r2SCAN+DMFT on the frontier bands at 600 K, paramagnetic predicts that BaCoO6Te in P312 (bands: r2scan, kelvin: 600) has a paramagnetic gap from DMFT on the frontier bands of 1.8 eV and a long-lived local moment along one axis from paramagnetic DMFT on the frontier bands of 1 μB.
r2SCAN+DMFT on the frontier bands at 600 K, paramagnetic predicts that cubic perovskite BaMoO3 in Pm-3m (bands: r2scan, kelvin: 600) has a paramagnetic gap from DMFT on the frontier bands of 0.0 eV.